First-principles data

Within RPBE on r²SCAN geometries, dissolved Au in dimolybdenum carbide in Pbcn (chemical potentials bounded by the elemental phases or spontaneous vacancy formation, competing compounds not considered) (remark: the same calculation in r2SCAN missed its lab check) is found to have an equilibrium activation energy of diffusion by Mo vacancies, from its most stable site (Mo-rich) of 4.79 eV and an equilibrium activation energy of diffusion by Mo vacancies, from its most stable site (C-rich) of 4.52 eV.